Simulation summary

We ran transition-state theory on rev-vdW-DF2//r2SCAN+rVV10 on tricarbonyl(cycloheptatriene)molybdenum adsorbed on methylated amorphous SiO2 (a model of SiOCH), with 2.8 Si-CH3 and 1.4 OH per nm² (1.45 nm² cell, gas at 10 Pa) (remark: not checked against measurements; one patch of a glass that a learned potential made; the slab may have a lower form) and found that its log10(equilibrium coverage) of the molecularly adsorbed species at 250 °C, as a fraction of sites and with reactions neglected is -8.5.